DFT results

We ran transition-state theory on optB88-vdW//r2SCAN+rVV10 on the reaction O-H* + Ru(EtCp)2 → O-Ru(EtCp)* + EtCpH (Ru(EtCp)2 = bis(ethylcyclopentadienyl)ruthenium) on a-Al2O3 with a surface OH coverage of 7.2 per nm² (1.11 nm² supercell, gas pressure 10 Pa) (remark: r2SCAN+rVV10 missed its lab check on sticking probabilities; includes a surface proton's move; one patch of a glass that a learned potential made; the slab has a lower form) and found that its log10 of the net turnover frequency in s⁻¹ at 150 °C, neglecting competing reactions is -11.0, its log10 of the net turnover frequency in s⁻¹ at 250 °C, neglecting competing reactions is -8.1, its log10 of the net turnover frequency in s⁻¹ at 350 °C, neglecting competing reactions is -7.1 and its log10 of the net turnover frequency in s⁻¹ at 450 °C, neglecting competing reactions is -6.5.